Simulation summary

When the elementary step MoO(C₆H₆)* + * → MoO* + C₆H₆* on Mo(111) is calculated with RPBE//rev-vdW-DF2 (remark: no saddle, as the path falls straight to the products), the energy of the proposed path's top above the adsorbed reactant is 0.64 eV.
When the W/o-Hf₀.₅Zr₀.₅O₂/W stack in short circuit ((001)-oriented Pca2_1 film, (110)-oriented metal) (8 cation planes thick, ordered alloy, bcc W strained to fit the film, abrupt single-domain model, polarization counted from cubic fluorite, with 1/2 O removed for each outermost cation at its top interface, polarized toward the top interface, planes counted from the interface that the polarization points away from) is calculated with r2SCAN+rVV10 (remark: not checked against measurements), the density of states at the Fermi level in cation plane 1 is 0.11 per eV per cation, the density of states at the Fermi level in cation plane 2 is 0.0066 per eV per cation, the density of states at the Fermi level in cation plane 3 is 0.00037 per eV per cation, the density of states at the Fermi level in cation plane 4 is 4.5e-05 per eV per cation, the density of states at the Fermi level in cation plane 5 is 0.00017 per eV per cation and the density of states at the Fermi level in cation plane 6 is 0.0026 per eV per cation.
When the reaction [C4H9S]* + Ru(tmm)(CO)3 → [C4H9S]Ru(tmm)(CO)2* + CO (Ru(tmm)(CO)3 = tricarbonyl(trimethylenemethane)ruthenium) at a full inhibitor layer of butanethiol (bound by BuSH + OH* → C4H9S* + H2O; 5.6 per nm²), less one molecule per cell, on Cu₂O(100) with 5.6 bridging OH/nm² (model of native copper oxide) (1.43 nm² slab cell, gas phase at 10 Pa) is calculated with transition-state theory on HSE06-D3(BJ)//r2SCAN+rVV10 (remark: not checked against measurements; from a constrained structure, not a true saddle; the final products' energy is unknown; with estimated vibrations), the log10 of the net rate per site in s⁻¹, ignoring competing reactions (150 °C) is -48.8, the log10 of the net rate per site in s⁻¹, ignoring competing reactions (250 °C) is -39.7 and the log10 of the net rate per site in s⁻¹, ignoring competing reactions (350 °C) is -33.5.
We ran DFT (r2SCAN) on an O atom (bonded to 1 In and 3 Ga at 1.92 to 2.26 Å) in amorphous In-Ga-Zn-O (In:Ga:Zn = 1:2:1) (non-defective cell, melt-quench realization 1) (remark: such values missed their lab check; a learned potential made the glass) and found that its quadrupole coupling C_Q of ¹⁷O is 2.04 MHz and its field-gradient asymmetry η is 0.80.
We ran harmonic transition-state theory on r2SCAN+rVV10//rev-vdW-DF2 on the reaction Rh(cod)(Cp)* → Rh(cyclo[CH2CH2CHCHCH2CHCHCH])(Cp)* + H* on Rh(111) precovered with 5.1 O per nm² (1.57 nm² cell, cod: 1,5-cyclooctadiene) (remark: the same calculation in rev-vdW-DF2 missed its lab check on clean surfaces' barriers; the slab's lower magnetic state isn't used; may be too fast, as any rise to the separated fragments isn't counted) and found that its log10 of the forward rate constant in s⁻¹ (200 °C) is 5.5, its log10 of the forward rate constant in s⁻¹ (300 °C) is 6.9 and its log10 of the forward rate constant in s⁻¹ (400 °C) is 7.9.
We ran DFT (r2SCAN) on regular Hf-O bonding site near the all-amorphous interface of HfO₂ on InGa₃Zn₂O₈ (1.6 Å into the amorphous HfO2 from interface 2, total charge 0, reaction: Hf-O + HF → Hf-F + H-O) (remark: one path at one site in one model; a doubtful saddle; no saddle lies above both ends; more than one step, with one saddle converged; not checked against measurements) and found that its reverse barrier is 1.11 eV.
When the gas-phase EI fragmentation pathway IrOI + e⁻ → IrO + I⁺ + 2e⁻ is calculated with PBE0-D3(BJ)//ωB97X-D3(BJ) (remark: not checked against measurements; includes a large, rough spin-orbit shift; a ground state's spin is unsure), the thermochemical threshold energy at 0 K is 13.17 eV.
We ran rev-vdW-DF2 on N₂H₄* dissociation into NH₂NH* + H* on the Ru(0001) surface at an acac coverage of 1.9 nm⁻² (1.59 nm² cell, acac: acetylacetonate) (remark: this method missed its lab check on clean surfaces' barriers; the barrier may be far too high, as the path may not begin at the reactant's lowest pose; any barrier to entering the layer is left out) and found that its energy of the transition state relative to the gas-phase reactant is -0.84 eV.
We ran RPBE//r2SCAN+rVV10 on the reaction Hf* + 4 F* → Hf vacancy + HfF4(g) at a top Hf atom (originally bonded to 6 F) on amorphous HfF4 (1.39 nm² cell) (remark: not checked against measurements; one site of one small amorphous model) and found that its desorption energy of the etch product is 0.71 eV.
We ran DFT (LDA) on the anatase polymorph of TiO₂ with substitution of 1 Ti by Pb and 2 O by F in every 8 formula units (most stable ordering identified (P-42m), optimized at zero stress, undistorted anatase axes labeled so that a ≤ b, single-domain state at 0 K and fixed strain) (remark: the same calculation in r2SCAN+rVV10 missed its lab check) and found that its permittivity between fields of ±1 MV/cm (along b) is 41.8, its polarization induced by 1 MV/cm (along b) is 3.61 μC/cm² and its energy density stored at 1 MV/cm (along b) is 1.79 J/cm³.
When a Ti atom (bonded to 2 O at 1.81 to 2.21 Å and 4 N at 2.06 to 2.22 Å; 2.2 Å from the defect's centre; in the electrode's outer plane) at an N vacancy (in the electrode's outer plane) in a stack of monoclinic ZrO2(010) between TiN(001) electrodes with 5.5 more O per nm² is calculated with LAK ΔSCF on r2SCAN geometries (remark: atoms' shifts narrowly missed their lab check; one small model of the interface; includes a wider rearrangement of the stack; atoms move off their sites), the core-level Ti 2p binding-energy shift (relative to the same atom without the defect) is -0.56 eV.
We ran HISS on V_O in amorphous In-Ga-Zn-O (In:Ga:Zn = 2:1:3 at. ratio) (model 3 (162 atoms/cell)) (remark: a learned potential made the glass; not checked against measurements; corrected for the glass's own relaxation) and found that its transition level below conduction band (+2/0, between each charge's most stable site) is -0.44 eV.
We ran DFT (r2SCAN) on P substituting for Al at the Σ9 (221)[1-10] symmetric tilt grain boundary in CsCl-type NiAl (4.06 solute atoms per nm²) (remark: a lower structure may exist; the solute changed the boundary's structure) and found that its shortest P-Ni distance is 2.17 Å, its shortest P-Al distance is 2.56 Å, its Bader charge of the P solute is -0.89 e and its expansion normal to the boundary, relative to the clean one is -0.09 Å.
When CoP2 (P21/c) is calculated with RPBE//rev-vdW-DF2 (remark: not checked against measurements), the harmonic enthalpy of formation at 298 K (from solid Co and black phosphorus) is -0.513 eV/atom.
We ran r2SCAN+rVV10 on monolayer NbOBr₂ in the NbOI₂ structure (at -2% strain along the metal-oxygen chain axis with the other axis held, relaxed from a polar start) (remark: not checked against measurements; it has no polar well) and found that its lattice constant along the metal-oxygen chain axis is 3.792 Å, its lattice constant along the halogen-bridged axis is 6.999 Å, its thickness between its outer atomic planes is 4.21 Å, its metal dimerization (long minus short metal-metal distance across the halogen bridges) is 1.006 Å, its 2D stress along the metal-oxygen chain axis (positive if tensile) is -3.10 N/m and its 2D stress along the halogen-bridged axis (positive if tensile) is -0.07 N/m.
When CoCp(CO)2 adsorbed on Co(0001) is calculated with RPBE//rev-vdW-DF2 (remark: the same calculation in rev-vdW-DF2 missed its lab check), the adsorption energy (negative if bound) is -0.46 eV and the formation energy (against Co(s), CH4(g), H2O(g) and H2(g)) is 9.99 eV.